r2SCAN run on cubic Ga8Pt4Li in Pm-3m, no. 221 finished: net magnetic moment = 0.00 μB/atom